Calculated properties

We ran rev-vdW-DF2 on PbMnTiO₄ (I4mm) and found that its maximum spin magnetic moment on a single atom is 2.976 Bohr magnetons.